Computed values

tetragonal CaPtSiGe₂ (space group I4mm), +1.2% isotropic strain within the (110) plane by HISS => lowest optical phonon frequency at Γ (imaginary shown as negative) 106.9 cm-1
trigonal Zn₄S₂SeTe (space group P3m1) by DFT-r2SCAN => lowest optical phonon frequency at Γ (imaginary shown as negative) 39.88 cm-1, lattice thermal conductivity (κ_xx + κ_yy + κ_zz)/3 at 300 K 10.14 W m-1 K-1, κ_ph(300 K) perpendicular to the c axis 11.20 W m-1 K-1, lattice thermal conductivity parallel to c (300 K) 8.032 W m-1 K-1, orientation-averaged phonon thermal conductivity at 300 K for isotopically pure material 10.57 W m-1 K-1
orthorhombic Mg₄NiRh (space group Cmmm), -1% isotropic strain within the (010) plane by DFT-PBEsol => lowest optical phonon frequency at Γ (imaginary shown as negative) 129.3 cm-1
rhombohedral Ti₂Pt₂GeSi (space group R3m) by DFT-r2SCAN => lowest optical phonon frequency at Γ (imaginary shown as negative) 60.48 cm-1